Calculated properties

## CsRbWS4 in P21/m
r2SCAN+rVV10 results
average on-site IFC (Cs): 26 N/m
average on-site IFC (Rb): 34 N/m
average on-site IFC (W): 566 N/m
average on-site IFC (S): 149 N/m

## YbCl₂ in Pbca
DFT (r2SCAN) results
average on-site IFC (Yb): 78 N/m
average on-site IFC (Cl): 62 N/m

## C₂H₃BF₄LiN in P2₁/c
r2SCAN+rVV10 results
average on-site IFC (Li): 77 N/m
average on-site IFC (B): 604 N/m
average on-site IFC (C): 879 N/m
average on-site IFC (N): 693 N/m
average on-site IFC (H): 226 N/m
average on-site IFC (F): 226 N/m

## SrAg₂SiS₄ in I222
DFT (r2SCAN) results
average on-site IFC (Ag): 51 N/m
average on-site IFC (Sr): 45 N/m
average on-site IFC (Si): 298 N/m
average on-site IFC (S): 137 N/m

## NiAs₂O₆ in P3̄1m
r2SCAN+U results
average on-site IFC (Ni): 145 N/m
average on-site IFC (As): 612 N/m
average on-site IFC (O): 298 N/m

## KNdS2 in R-3m
r2SCAN+rVV10 results
average on-site IFC (K): 39 N/m
average on-site IFC (Nd): 131 N/m
average on-site IFC (S): 89 N/m

## BaNd₂Sc₂O₇ in P4₂/mnm
DFT (r2SCAN) results
average on-site IFC (Ba): 101 N/m
average on-site IFC (Nd): 214 N/m
average on-site IFC (Sc): 282 N/m
average on-site IFC (O): 153 N/m

## Ba₄Ta₂WO₁₂ in R3m
DFT (r2SCAN) results
average on-site IFC (Ba): 109 N/m
average on-site IFC (Ta): 529 N/m
average on-site IFC (W): 710 N/m
average on-site IFC (O): 204 N/m

## Rb₂ScSi₄O₁₀F in I4/m
DFT (r2SCAN) results
average on-site IFC (Rb): 47 N/m
average on-site IFC (Sc): 275 N/m
average on-site IFC (Si): 768 N/m
average on-site IFC (O): 356 N/m
average on-site IFC (F): 98 N/m

## ScNi2 in Fd-3m
DFT (r2SCAN) results
average on-site IFC (Sc): 105 N/m
average on-site IFC (Ni): 143 N/m

## Sr₂InMoO₆ in P2₁/c
r2SCAN+U results
average on-site IFC (Sr): 108 N/m
average on-site IFC (In): 279 N/m
average on-site IFC (Mo): 490 N/m
average on-site IFC (O): 175 N/m

## Heusler Fe₂VGa
DFT (r2SCAN) results
average on-site IFC (Fe): 169 N/m
average on-site IFC (V): 160 N/m
average on-site IFC (Ga): 171 N/m

## NaPr₂OsO₆ in P2₁/c
DFT (r2SCAN) results
average on-site IFC (Na): 97 N/m
average on-site IFC (Pr): 192 N/m
average on-site IFC (Os): 639 N/m
average on-site IFC (O): 186 N/m

## AgBS₂ in R3c
DFT (r2SCAN) results
average on-site IFC (Ag): 46 N/m
average on-site IFC (B): 322 N/m
average on-site IFC (S): 215 N/m

## La₃VO₅(OH)₃ in P2₁/m
r2SCAN+U results
average on-site IFC (La): 202 N/m
average on-site IFC (V): 537 N/m
average on-site IFC (O): 237 N/m
average on-site IFC (H): 276 N/m

## α-Sr₂VO₄
r2SCAN+U results
average on-site IFC (Sr): 124 N/m
average on-site IFC (V): 353 N/m
average on-site IFC (O): 163 N/m